Within finite-field PBEsol, those unreacted O-H bonds that were held in place (4 per cell) around the step Hf-O-H* + SiCl4 → Hf-O-SiCl3* + HCl (earlier: HfCl4 binds at O-H and loses Cl as HCl, then H2O replaces the grafted group's Cl with OH, releasing HCl (three times)) on Q³ α-cristobalite SiO2(101) surface (4.9 SiOH nm⁻²) (simulation cell of 1.6 nm²) (remark: not checked against measurements; another conformer than in r2SCAN+rVV10; the product may have lower forms; each bond is taken as a local mode) is found to have a summed infrared intensity of their stretches (after the step, field normal to the surface) of 34 km/mol.

Those unreacted Si-H bonds that were held in place (13 per cell) around the step H* + H* → H2(g) (at neighbouring atoms of two dimers in one row (Si-H and Sn-H)) on Si(001)-(2×1) surface covered with adsorbed hydrogen (simulation cell of 2.4 nm²) was studied in finite-field PBEsol (remark: not checked against measurements; the product may have lower forms; each bond is taken as a local mode), where its summed infrared intensity of their stretches (after the step, field normal to the surface) equals 160 km/mol.

Those unreacted N-H bonds that were held in place (11 per cell) around the step N-H* + MoF6 → N-MoF5* + HF on β-Si3N4(0001) with 6.0 NH2 and 6.0 NH per nm² (1.5 nm² cell) was studied in finite-field PBEsol (remark: not checked against measurements; other bonds also changed, which the equation doesn't show; each bond is taken as a local mode), where its summed infrared intensity of their stretches (before the step, field normal to the surface) equals 151 km/mol.

Those unreacted Ge-H bonds that were held in place (9 per cell) around the step GeH3* → GeH* + H2(g) (at two bonded surface atoms (Ge-GeH3 and Ge-H)) on Ge(110) with adsorbed H covering the rest of the surface (simulation cell of 1.4 nm²) was studied in finite-field PBEsol (remark: not checked against measurements; each bond is taken as a local mode), where its summed infrared intensity of their stretches (before the step, field normal to the surface) equals 113 km/mol.